First-principles data

optB88-vdW//rev-vdW-DF2 run on dissociation of adsorbed BH3 to adsorbed BH2 and H on Ru(10-15) with 1.8 preadsorbed acetylacetonate ligands per nm², 1.69 nm² cell, acac: acetylacetonate (remark: the same calculation in rev-vdW-DF2 missed its lab check on clean surfaces' barriers; the barrier may be too high, as the path starts above the reactants' lowest state; the clean surface's cell may differ in width) finished: coverage-induced shift of the transition-state energy from its clean-surface value, both relative to the gas phase = 0.30 eV